First-principles data

wurtzite GaN with Er on 16.7% of the cation sites, stress-free, one quasi-random Ga40Er8N48 cell, uniform polarization reversal through the layered hexagonal structure by LDA (remark: not checked against measurements) → ΔEsw (switching barrier) 345.0 meV per formula unit, end-point energy difference of the switching path (final minus initial) at fixed dopant arrangement 2.4 meV per formula unit, c-axis spontaneous polarization, half the polarization change on switching 123.9 μC/cm2
germanium-doped ZrO2 in the polar Pca2_1 phase, Ge on 6.25% of cation sites, (111) thin film, in-plane biaxial strain -2%, one Zr30Ge2O64 quasirandom supercell, homogeneous ferroelectric switching along the Pbcm path in which O²⁻ penetrates the cation planes by HSE06 on r2SCAN+rVV10 geometries (remark: not checked against measurements) → ΔEsw (switching barrier) 156.4 meV per formula unit
w-Ga0.75Sc0.25N:In with In at 16.7% of cation sites, 0 GPa, one Ga28Sc12In8N48 quasirandom supercell, spatially uniform +P to −P switching through P6_3/mmc by LDA (remark: not checked against measurements) → ΔEsw (switching barrier) 230.8 meV per formula unit, end-point energy difference of the switching path (final minus initial) at fixed dopant arrangement 1.4 meV per formula unit, c-axis spontaneous polarization, half the polarization change on switching 119.9 μC/cm2
w-ZnO:Mg with Mg at 50% of cation sites, biaxially strained (-1%) (0001) film, single Zn24Mg24O48 SQS, coherent polarization reversal through the layered hexagonal phase by r2SCAN+rVV10 (remark: not checked against measurements) → ΔEsw (switching barrier) 233.6 meV per formula unit, end-point energy difference of the switching path (final minus initial) at fixed dopant arrangement 0.0 meV per formula unit
polar orthorhombic (space group No. 29) ZrO2 co-substituted with Al (3.12% of cation sites) and Y (3.12% of cation sites) plus compensating O-site vacancies (1.56% of O sites), zero external stress, one special quasi-random Zr30AlYO63 cell, domain-wall-free switching with interchange of the spacer and polar layers by LDA (remark: not checked against measurements) → ΔEsw (switching barrier) 26.8 meV per formula unit, end-point energy difference of the switching path (final minus initial) at fixed dopant arrangement 22.9 meV per formula unit, c-axis spontaneous polarization, half the polarization change on switching 47.7 μC/cm2
polar orthorhombic (Pca21) Hf0.5Zr0.5O2 with La on 3.12% of the cation sites, Ga on 3.12% of the cation sites and compensating vacancies on 1.56% of the O sites, stress-free, one quasi-random Hf15Zr15LaGaO63 cell, uniform polarization reversal with oxygen crossing the cation planes, through Pbcm by HSE06 on r2SCAN+rVV10 geometries (remark: not checked against measurements) → ΔEsw (switching barrier) 164.5 meV per formula unit
Al-doped ferroelectric orthorhombic HfO2 (Pca2_1, 12.5% of cation sites) with charge-compensating vacancies on 3.12% of the O sites and the dopants successively filling adjacent cation planes perpendicular to the a axis, stress-free conditions, Hf28Al4O62 computational cell, concerted polarization reversal of the whole cell via the tetragonal state by LDA (remark: not checked against measurements; the tetragonal structure is distorted) → ΔEsw (switching barrier) 55.5 meV per formula unit, end-point energy difference of the switching path (final minus initial) at fixed dopant arrangement 14.6 meV per formula unit, c-axis spontaneous polarization, half the polarization change on switching 41.6 μC/cm2
polar orthorhombic (Pca21) ZrO2 with Gd on 6.25% of the cation sites and F on 3.12% of the anion sites, stress-free, one quasi-random Zr30Gd2O62F2 cell, uniform polarization reversal with the polar and spacer layers swapping roles by r2SCAN (remark: not checked against measurements) → ΔEsw (switching barrier) 47.0 meV per formula unit, end-point energy difference of the switching path (final minus initial) at fixed dopant arrangement 29.4 meV per formula unit, c-axis spontaneous polarization, half the polarization change on switching 47.5 μC/cm2
yttrium-doped ZrO2 in the polar Pca2_1 phase, Y on 6.25% of cation sites with compensating V_O on 1.56% of O sites, (001) film, -2% biaxial strain, Zr30Y2O63 SQS cell, homogeneous polarization switching via the tetragonal phase by r2SCAN+rVV10 (remark: not checked against measurements) → ΔEsw (switching barrier) 32.0 meV per formula unit, end-point energy difference of the switching path (final minus initial) at fixed dopant arrangement 16.6 meV per formula unit, c-axis spontaneous polarization, half the polarization change on switching 53.6 μC/cm2
polar orthorhombic Hf0.5Zr0.5O2 with both Si substitution (3.12% of cation sites) and uncompensated O-site vacancies (1.56% of O sites), stress-free, single Zr16Hf15SiO63 special quasirandom structure, collective polarization reversal through the nonpolar tetragonal intermediate by HSE06 on r2SCAN+rVV10 geometries (remark: not checked against measurements) → ΔEsw (switching barrier) 34.2 meV per formula unit
polar orthorhombic (Pca21) ZrO2 with Si on 6.25% of the cation sites, (001) film at -3% biaxial strain, one quasi-random Zr30Si2O64 cell, uniform polarization reversal through the tetragonal structure by r2SCAN+rVV10 (remark: not checked against measurements; the tetragonal structure is distorted) → ΔEsw (switching barrier) 67.2 meV per formula unit, end-point energy difference of the switching path (final minus initial) at fixed dopant arrangement 13.8 meV per formula unit, c-axis spontaneous polarization, half the polarization change on switching 57.8 μC/cm2
cadmium-doped Hf0.5Zr0.5O2 in the polar Pca2_1 phase, Cd on 6.25% of cation sites with compensating V_O on 3.12% of O sites, zero stress, single Hf15Zr15Cd2O62 SQS, lowest-energy unconstrained switching path found, 32 f.u. reversed by LDA (remark: not checked against measurements) → ΔEsw (switching barrier) 30.1 meV per formula unit
scandium-doped Hf0.5Zr0.5O2 in the polar Pca2_1 phase, Sc on 6.25% of cation sites with compensating V_O on 1.56% of O sites, (111) film, +3% biaxial strain, Hf15Zr15Sc2O63 SQS cell, homogeneous polarization switching via the tetragonal phase by LDA (remark: not checked against measurements) → ΔEsw (switching barrier) 20.8 meV per formula unit, end-point energy difference of the switching path (final minus initial) at fixed dopant arrangement 6.8 meV per formula unit, c-axis spontaneous polarization, half the polarization change on switching 43.6 μC/cm2
calcium-doped HfO2 in the polar Pca2_1 phase, Ca on 3.12% of cation sites with compensating V_O on 1.56% of O sites, (001) film under -3% biaxial strain, one quasirandom Hf31CaO63 supercell, lowest of the unconstrained polarization-reversal paths found, 32 f.u. reversed by r2SCAN (remark: not checked against measurements; the path passes a structure below both polar states) → ΔEsw (switching barrier) 26.2 meV per formula unit
titanium-doped Hf0.5Zr0.5O2 in the polar Pca2_1 phase, Ti on 6.25% of cation sites, (001) film under +3% biaxial strain, one quasirandom Hf15Zr15Ti2O64 supercell, lowest of the unconstrained polarization-reversal paths found, 32 f.u. reversed by PBEsol (remark: not checked against measurements; the path passes a structure below both polar states; its saddle is one of uniform reversal) → ΔEsw (switching barrier) 3.3 meV per formula unit
w-GaN:Gd with Gd at 8.33% of cation sites, (0001) film under +2% biaxial strain, one quasirandom Ga44Gd4N48 supercell, lowest of the unconstrained polarization-reversal paths found, 48 f.u. reversed by HSE06 on r2SCAN+rVV10 geometries (remark: not checked against measurements) → ΔEsw (switching barrier) 84.7 meV per formula unit
polar orthorhombic (Pca21) ZrO2 with Lu on 6.25% of the cation sites and compensating vacancies on 1.56% of the O sites, stress-free, one quasi-random Zr30Lu2O63 cell, uniform polarization reversal with the polar and spacer layers swapping roles by HSE06 on r2SCAN+rVV10 geometries (remark: not checked against measurements) → ΔEsw (switching barrier) 33.5 meV per formula unit
cerium-doped HfO2 in the polar Pca2_1 phase, Ce on 6.25% of cation sites, uniform switching with polar-spacer interchange, (001) film, ε_biax = -1%, one quasirandom Hf30Ce2O64 cell by LDA (remark: not checked against measurements) → ΔEsw (switching barrier) 63.5 meV per formula unit, end-point energy difference of the switching path (final minus initial) at fixed dopant arrangement 0.0 meV per formula unit, c-axis spontaneous polarization, half the polarization change on switching 56.4 μC/cm2
w-AlN:Sc with Sc at 20.8% of cation sites, 0 GPa, one Al38Sc10N48 quasirandom supercell, spatially uniform +P to −P switching through P6_3/mmc by r2SCAN (remark: not checked against measurements) → ΔEsw (switching barrier) 149.1 meV per formula unit, end-point energy difference of the switching path (final minus initial) at fixed dopant arrangement 2.2 meV per formula unit
polar orthorhombic (Pca21) Hf0.5Zr0.5O2 with Lu on 6.25% of the cation sites and Ta on 6.25% of the cation sites, stress-free, one quasi-random Hf14Zr14Lu2Ta2O64 cell, uniform polarization reversal with oxygen crossing the cation planes, through Pbcm by r2SCAN (remark: not checked against measurements) → ΔEsw (switching barrier) 159.0 meV per formula unit, end-point energy difference of the switching path (final minus initial) at fixed dopant arrangement 0.2 meV per formula unit, c-axis spontaneous polarization, half the polarization change on switching 68.6 μC/cm2
polar orthorhombic HfO2 with both Sn substitution (3.12% of cation sites) and uncompensated O-site vacancies (3.12% of O sites), zero external stress, one special quasi-random Hf31SnO62 cell, domain-wall-free switching with interchange of the spacer and polar layers by PBEsol (remark: not checked against measurements; another path to the same state is lower) → ΔEsw (switching barrier) 87.6 meV per formula unit
ZrO2 in the polar orthorhombic Pca2_1 phase, (111)-oriented film under -2% epitaxial (biaxial) strain, coherent switching in which polar and spacer layers interchange by r2SCAN+rVV10 (remark: not checked against measurements) → ΔEsw (switching barrier) 33.9 meV per formula unit, c-axis spontaneous polarization, half the polarization change on switching 58.1 μC/cm2, out-of-plane spontaneous polarisation 34.7 μC/cm2
polar orthorhombic (Pca21) Hf0.5Zr0.5O2 with Ni on 6.25% of the cation sites and compensating vacancies on 3.12% of the O sites, stress-free, one quasi-random Hf15Zr15Ni2O62 cell, lowest unconstrained path found for polarization reversal in 32 formula units by r2SCAN (remark: not checked against measurements; an electronic state is unsure) → ΔEsw (switching barrier) 30.0 meV per formula unit
wurtzite AlN with Lu on 16.7% of the cation sites, (0001) film at -3% biaxial strain, one quasi-random Al40Lu8N48 cell, uniform polarization reversal through the layered hexagonal structure by PBEsol (remark: not checked against measurements) → ΔEsw (switching barrier) 578.2 meV per formula unit, end-point energy difference of the switching path (final minus initial) at fixed dopant arrangement 3.9 meV per formula unit, c-axis spontaneous polarization, half the polarization change on switching 137.2 μC/cm2
wurtzite GaN with Mg on 12.5% of the cation sites and Ti on 12.5% of the cation sites, stress-free, one quasi-random Ga36Mg6Ti6N48 cell, lowest unconstrained path found for polarization reversal in 48 formula units by r2SCAN+rVV10 (remark: not checked against measurements) → ΔEsw (switching barrier) 86.8 meV per formula unit
polar orthorhombic (Pca21) ZrO2 with Al on 12.5% of the cation sites and Nb on 12.5% of the cation sites, zero external stress, one special quasi-random Zr24Al4Nb4O64 cell, domain-wall-free switching with interchange of the spacer and polar layers by r2SCAN+rVV10 (remark: not checked against measurements) → ΔEsw (switching barrier) 20.4 meV per formula unit, end-point energy difference of the switching path (final minus initial) at fixed dopant arrangement 5.3 meV per formula unit, c-axis spontaneous polarization, half the polarization change on switching 35.9 μC/cm2
polar orthorhombic (Pca21) HfO2 with In on 6.25% of the cation sites and Ta on 6.25% of the cation sites, zero external stress, one special quasi-random Hf28In2Ta2O64 cell, domain-wall-free switching with interchange of the spacer and polar layers by PBEsol (remark: not checked against measurements) → ΔEsw (switching barrier) 75.1 meV per formula unit, end-point energy difference of the switching path (final minus initial) at fixed dopant arrangement 1.1 meV per formula unit, c-axis spontaneous polarization, half the polarization change on switching 54.1 μC/cm2
barium-doped HfO2 in the polar Pca2_1 phase, Ba on 3.12% of cation sites with compensating V_O on 1.56% of O sites, (001) film under -1% biaxial strain, one quasirandom Hf31BaO63 supercell, lowest of the unconstrained polarization-reversal paths found, 32 f.u. reversed by r2SCAN+rVV10 (remark: not checked against measurements; the path passes a structure below both polar states) → ΔEsw (switching barrier) 33.7 meV per formula unit
polar orthorhombic (Pca21) Hf0.5Zr0.5O2 with Y on 12.5% of the cation sites and Ta on 12.5% of the cation sites, stress-free, one Hf12Zr12Y4Ta4O64 SQS, homogeneous ferroelectric reversal, oxygen shifting across the cation planes via the Pbcm phase by LDA (remark: not checked against measurements) → ΔEsw (switching barrier) 136.8 meV per formula unit, end-point energy difference of the switching path (final minus initial) at fixed dopant arrangement 0.0 meV per formula unit, c-axis spontaneous polarization, half the polarization change on switching 66.8 μC/cm2
polar orthorhombic (space group No. 29) Hf0.5Zr0.5O2 co-substituted with La (6.25% of cation sites) and Si (3.12% of cation sites) plus compensating O-site vacancies (1.56% of O sites), zero stress, single Zr15Hf14La2SiO63 SQS, lowest-energy unconstrained switching path found, 32 f.u. reversed by PBEsol (remark: not checked against measurements) → ΔEsw (switching barrier) 15.1 meV per formula unit
w-GaN:La with La at 16.7% of cation sites, (0001) film under -3% biaxial strain, one quasirandom Ga40La8N48 supercell, lowest of the unconstrained polarization-reversal paths found, 48 f.u. reversed by r2SCAN (remark: not checked against measurements) → ΔEsw (switching barrier) 70.3 meV per formula unit
polar orthorhombic (space group No. 29) ZrO2 co-substituted with Al (6.25% of cation sites) and Ga (6.25% of cation sites) plus compensating O-site vacancies (3.12% of O sites), zero stress, single Zr28Al2Ga2O62 SQS, lowest-energy unconstrained switching path found, 32 f.u. reversed by PBEsol (remark: not checked against measurements; the polar phase is strongly distorted; the saddle is unconfirmed) → ΔEsw (switching barrier) 54.6 meV per formula unit